According to HSE06 hybrid DFT, interstitial oxygen near the interface between amorphous ZrO<sub>2</sub> and the underlying amorphous SiO<sub>2</sub> (0.6 Å inside a-ZrO<sub>2</sub> from interface 1, coordinated by 2 O (q = +2) or by 2 Si and 1 Zr (q = -2)) (remark: one site in one model; a metastable level; the defect moves or rebonds away from this site; this method missed its lab check) has a transition level above valence band of amorphous ZrO2 (+1/0) of 1.57 eV, a transition level below conduction band of amorphous ZrO2 (+1/0) of 3.49 eV, a transition level above valence band of amorphous SiO2 (+1/0) of 2.33 eV and a transition level below conduction band of amorphous SiO2 (+1/0) of 5.14 eV.